First-principles data

[PBE+D3] Al6As2PSb3 (P31m) (remark: doubtful: it includes the strain energy of another functional's geometry): formation enthalpy = -0.28 eV/atom
[vdW-DF-cx] SbVS4 (P3m1) (remark: doubtful: it includes the strain energy of another functional's geometry): formation enthalpy = -0.57 eV/atom
[DFT-PBE] C15 KBi2: formation enthalpy = -0.30 eV/atom
[DFT-PBEsol] Y2Re2AlSb (No. 38): formation enthalpy = -0.26 eV/atom
[PET-OMat-S (machine-learned potential)] TiCo4Ni3Si4 (No. 6): formation enthalpy = -0.48 eV/atom
[DFT-PBE] WRuCo6 (No. 187): formation enthalpy = 0.06 eV/atom
[SevenNet-0 (machine-learned potential)] NaLaZr2O6 (Cm): formation enthalpy = -3.13 eV/atom
[WC] CoZrSi2 (No. 31) (remark: doubtful: it includes the strain energy of another functional's geometry): formation enthalpy = -0.72 eV/atom
[DFT-PBEsol] AlScInN3 (No. 15), ordering with C2 symmetry, 71% of pairs unlike: formation enthalpy = -0.98 eV/atom
[SevenNet-0 (machine-learned potential)] Na2SnCSiO7 (No. 11): formation enthalpy = -2.01 eV/atom
[SevenNet-l3i5 (machine-learned potential)] HfSnO4 (P21/m), P21/m order with 40% unlike pairs: formation enthalpy = -2.51 eV/atom
[DFT-PBEsol] Li2PtH4 (No. 139): formation enthalpy = -0.45 eV/atom